DFT results

Compound	Symmetry	Case	Theory	Remark	Result
gaseous Mo(acac)2	-	name: bis(acetylacetonato)molybdenum	ωB97M-V//ωB97X-D3(BJ)	-	change in the cation's energy on relaxing from the neutral's geometry -0.54 eV
tetragonal CuAl2	#140	vacancies created by randomly removing Al atoms, 11.9 per 100 lattice sites, or 18% of the Al sites	DFT (PBEsol)	the lattice partly rebuilt itself on relaxing; a cell changed shape, which a film might not allow	density of states at the Fermi level 0.31 states/(eV atom)
aqueous conversion of [Mn(H3SiO4)(H2O)5]⁺ (octahedral, sextet, ligand bound by 1 O, protonated at O ×3) to [Mn(H3SiO4)(H2O)6]⁺ (pentagonal bipyramidal, sextet, ligand bound by 1 O, protonated at O ×3)	-	balanced by liquid water; ligand, in any protonation state: silicate	PBE0-D3(BJ)/SMD//B3LYP-D4 with no outer waters	not checked against measurements	standard Gibbs energy change at 25 °C 29.5 kJ/mol
gas-phase ion-pair formation e⁻ + Hthd → (CH3)3CC(OH)CHCO⁻ (rearranged) + tBu⁺ + e⁻	-	parent molecule: 2,2,6,6-tetramethyl-3,5-heptanedione (enol)	B2GP-PLYP-D3(BJ)//ωB97X-D3(BJ)	not checked against measurements	thermochemical threshold energy at 0 K 7.39 eV